DFT results

formula; system; theory; remark; log10(k′/s⁻¹), with k′ the pseudo-first-order rate constant at 100 Pa co-reactant and 200 °C; log10(k′/s⁻¹), with k′ the pseudo-first-order rate constant at 100 Pa co-reactant and 300 °C; log10(k′/s⁻¹), with k′ the pseudo-first-order rate constant at 100 Pa co-reactant and 400 °C
gas-phase reaction Ge(acac)2 + H2O → Ge(OH)(acac) + Hacac; acac: acetylacetonato; transition-state theory on r2SCAN-D4//ωB97M-V; "not checked against measurements; the barrier from the reactants' complex may be much higher"; -0.1; 0.4; 0.7